Computed values

Within RPBE + harmonic transition-state theory on rescaled r2SCAN geometries and vibrations, H interstitial migration in cubic rhodium aluminide [Pm3̄m, #221] (1 × 10⁵ Pa H₂, excl. tunneling, ideal dilute solution assumed with no compound forming) (remark: not checked against measurements) is found to have a log10 of the permeability in atoms/(m s) (100 °C) of -4.6, a log10 of the permeability in atoms/(m s) (400 °C) of 6.2 and a log10 of the permeability in atoms/(m s) (800 °C) of 11.2.

The reaction Ru(C6H6)(chd) → Ru(chd)* + C6H6* (Ru(C6H6)(chd) = (benzene)(1,3-cyclohexadiene)ruthenium) at a full inhibitor layer of aniline (bound by aniline → C6H6N* + ½ H2; 4.5 per nm²), less one molecule per cell, on pristine (100) surface of TiN (10 Pa gas pressure, 1.78 nm² cell) was studied in transition-state theory on r2SCAN+rVV10 (remark: not checked against measurements; a by-product's leaving isn't counted; from a constrained structure, not a true saddle; its electronic state is in doubt; with estimated vibrations), where its log10 of the net rate per site in s⁻¹, ignoring competing reactions (150 °C) equals -31.7, its log10 of the net rate per site in s⁻¹, ignoring competing reactions (250 °C) equals -25.8 and its log10 of the net rate per site in s⁻¹, ignoring competing reactions (350 °C) equals -21.8.

Within rev-vdW-DF2, the band of the O-H stretch of OH bonded to Si (3 modes per cell) at the reacting site before the step O-H* + Si(nPr)(OMe)3 → O-Si(nPr)(OMe)2* + MeOH on α-cristobalite SiO₂(101) with a single-silanol density of 4.9 nm⁻² (cell covering 1.6 square nanometres) (remark: such values missed their lab check in r2SCAN+rVV10) is found to have a harmonic wavenumber (intensity-weighted mean) of 3622 cm-1.

The C_{Si}–Oᵢ center in 4H-silicon carbide (4H polytype, charge 0, C1 symmetry, local vibrational mode: the highest of 6, an asymmetric C-O-Si stretch) was studied in PBEsol at r2SCAN's lattice, where its harmonic wavenumber equals 1213 cm-1.

tetragonal Ni₄ZrP₂ [P4₂/mnm, #136] (r²SCAN geometry) was studied in r2SCAN + Boltzmann transport with a constant mean free path (remark: this method missed its lab check), where its ordinary weak-field Hall coefficient at 295 K (negative if electron-like) (field along a) equals 0.900 ×10⁻¹⁰ m³/C, its ordinary weak-field Hall coefficient at 295 K (negative if electron-like) (field along c) equals 0.370 ×10⁻¹⁰ m³/C and its ordinary weak-field Hall coefficient at 295 K (negative if electron-like) (averaged over directions) equals 0.724 ×10⁻¹⁰ m³/C.

An ordered alloy formed by replacing 1 out of every 16 Si atoms with As in silicon [Fd3̄m, #227] (cell formula Si₁₅As, SG F4̄3m, charge 0, tensile axis [111], other σij = 0) was studied in RPBE, where its true tensile stress (at 15% tensile strain) equals 14.6 GPa, its true tensile stress (at 17.5% tensile strain) equals 14.9 GPa, its true tensile stress (at 20% tensile strain) equals 14.8 GPa and its true tensile stress (at 22.5% tensile strain) equals 12.5 GPa.

An In atom (neighbours O at 2.06, 2.09, 2.09 and 2.13 Å; nearest metal Zn at 3.20 Å; 2.48 Å from the defect) at an O vacancy (charge +2; the missing O was bonded to 1 In, 1 Ga and 1 Zn; nearest metals Zn at 2.1 Å, Ga at 2.4 Å, In at 2.5 Å, In at 3.0 Å and Zn at 3.0 Å) in amorphous mixed oxide of indium, gallium and zinc in the atomic proportions 4:2:3 was studied in LAK ΔSCF on r2SCAN geometries (remark: not checked against measurements; a learned potential made the glass; without the cell's charged background, about 0.2 eV higher per unit of positive charge), where its core-level In 3d binding-energy shift (relative to its element's mean in the defect-free film) equals 0.55 eV.

Within r2SCAN+rVV10, a short-circuited SrRuO₃/KNbO₃/SrRuO₃ (001) capacitor with a tetragonal P4mm film and RuO₂-terminated electrodes (17 cation planes thick, ending in KO, cubic perovskite SrRuO3 strained to fit the film, abrupt single-domain model, at the interface that the polarization points toward) (remark: not checked against measurements) is found to have a distance from the film's outermost cations to the electrode's first plane of 1.95 Å, a buckling of the electrode's first plane of 0.11 Å, a Bader charge of the nearer half of the electrode of -0.02 e/nm², a mean Bader charge of the film's outermost O of -1.09 e and a greatest height of the film's O beyond its outermost cations of -0.10 Å.

the reaction of adsorbed Cp with adsorbed atomic O to form adsorbed cyclo[CCHCHCHCH] and adsorbed OH on Mo(111) was studied in rev-vdW-DF2 (remark: not checked against measurements), where its reaction energy (each species adsorbed separately) equals 0.58 eV.

Within r2SCAN+rVV10, initially bare Ir(111), after adsorbing 7.9 Br per nm² (0.76 nm² cell) (remark: from a provisional projection) is found to have a mean Br-Ir ICOHP (added Br bonded to 3 Ir, in an fcc hollow) of -2.00 eV and a mean Br-Ir bond order ICOBI (added Br bonded to 3 Ir, in an fcc hollow) of 0.32.

Within HSE06 on r2SCAN+rVV10 geometries, the tetragonal polymorph of Hf₀.₅Zr₀.₅O₂ (P42/nmc) with 12.5% of its cation sites taken by Al and 12.5% by Ta (fully relaxed Hf₁₂Zr₁₂Al₄Ta₄O₆₄ supercell, one special quasi-random structure) (remark: not checked against measurements; the tetragonal cell is distorted, and is tetragonal only on average) is found to have a theoretical band gap (counting any defect levels) of 5.25 eV.

Within LDA on r2SCAN+rVV10 geometries, a zero-bias junction of w-Ga₀.₆₇Sc₀.₃₃N(0001) with Nb-terminated NbN(111) on both sides (8-cation-layer film, minority cations ordered in zigzag chains, NaCl-type NbN electrodes strained to the film's lattice, monodomain, sharp interfaces) (remark: the same calculation in HSE06 missed its lab check; the electrode is strained by up to 6.2%) is found to have an electron barrier (interface that the polarization points away from) of 1.06 eV, an electron barrier (interface that the polarization points toward) of 0.88 eV, a hole barrier (interface that the polarization points away from) of 2.05 eV and a hole barrier (interface that the polarization points toward) of 2.22 eV.